Calculated properties

hydroxylated (0001) surface of α-Al2O3 at a bridging OH coverage of 15.3 nm⁻², band of the bend of OH bonded to two Al (the 6th highest in wavenumber of 7 such; 3 modes per cell) at the reacting site before the step O-H* + (O)2MoF4* → (O)3MoF3* + HF (earlier: MoF6 binds at O-H and loses F as HF, then the grafted group loses F as HF to another O-H), lateral cell size 1.4 nm²; r2SCAN+rVV10 (remark: less sure, as it couples to atoms that were held); band composition (share of the assigned motion) 48 %